First-principles data

When a Ge atom (bonded to 4 Ge at 2.45 to 2.47 Å; 8.0 Å into the Ge from the interface) in a stack of nitrogen-containing GeO2 on the (001) surface of germanium is calculated with HSE06 (remark: one small model of the interface), the ground-state intrinsic atomic orbital (IAO) charge on the germanium atom is 0.00 e.